Computed values

- EuMoO4Br in P-1: r2SCAN shortest Mo–O bond length 1.74 Å, shortest Eu–O bond length 2.31 Å, shortest Eu–Br bond length 2.94 Å
- intermetallic BaInGa2 in Pnma: r2SCAN absorptive part of the interband relative permittivity at 3 eV 15, absorptive part of the interband relative permittivity at 5 eV 6.0
- Hf2Co3Ir in R-3m: r2SCAN NN Co–Co separation 2.40 Å, shortest Co–Ir bond length 2.60 Å, shortest Hf–Co bond length 2.83 Å
- NaAsS2 in P21/c: r2SCAN shifted to the HSE06 gap RI at 589 nm (vibration direction 17° from a) 2.53, refractive index along the b axis at 589 nm 2.69, principal refractive index at 589 nm (axis inclined 17° to c) 2.88
- intermetallic Ta3W2Ru in P4/mmm: r2SCAN Ta 5d contribution to N(E_F) in states per eV per Ta atom 0.27, W 5d contribution to N(E_F) in states per eV per W atom 0.56, Ru 4d contribution to N(E_F) in states per eV per Ru atom 0.41
- intermetallic Ce3Os in Pnma: r2SCAN density of states at the Fermi level with spin-orbit coupling 1.87 per eV per atom
- Sr2PtCu in Amm2: r2SCAN ratio of absorption cross-section to particle volume for a small sphere suspended in water at wavelengths of 400 to 700 nm 23 μm²/μm³, ratio of absorption cross-section to particle volume for a small sphere suspended in water at wavelengths of 700 to 1350 nm 9.1 μm²/μm³
- intermetallic Sc3CuAl in Cmcm: r2SCAN net magnetization 0.3 μB/atom
- intermetallic Y11Zn4Al9 in Cmmm: r2SCAN average Bader volume of Y 17.5 Å3, average Bader volume of Zn 23.8 Å3, average Bader volume of Al 28.2 Å3
- intermetallic BaMgAg2Zn in Imm2: r2SCAN width of the hyperbolic frequency range 0.00 eV, interband ε_2 averaged over 800–2500 nm 46
- intermetallic La2Rh3Sn in R-3m: r2SCAN unscreened Drude plasma energy 4.20 eV, minimum unscreened ħω_p over polarizations 3.78 eV, ħω of the lowest plasmon 12.22 eV, localized surface plasmon resonance quality factor −ε_1/ε_2 at 633 nm 0.07, solar absorptivity of the opaque material 43 %, T_lum (film thickness 10 nm) 25 %
- manganese rhodium arsenide Mn5Rh6As in Immm: r2SCAN DOS at E_F 0.51 per eV per atom
- silver niobium sulfide Ag7NbS6 in Pc: r2SCAN energy separation ΔE to the next valence band 0.00 eV
- intermetallic Zr5MnBi3 in P-62m: r2SCAN n(Bi 6p) per atom summed over filled states 3.5, Bi 6p-band center vs. E_F (occupied states) -3.64 eV
- KMnNpTe3 in P21/m: r2SCAN+rVV10 net magnetization 0.0 μB/atom
- yttrium iron telluride Y5Fe2Te2 in Cmcm: r2SCAN+rVV10 DOS at E_F 0.40 per eV per atom